Computed values

Q: What does PBE give for Pb2SnTiO6 in Pmm2?
A: The d_max from Sn to its first coordination shell is 2.077 Å.